Simulation summary

Fdd2 TiP2S6(100) on Cmcm Ta3N5(110)
functional: r²SCAN+rVV10
interface separation energy: 0.263 J/m²
shortest interatomic distance across the interface: 2.74 Å
interface dipole barrier: -0.369 eV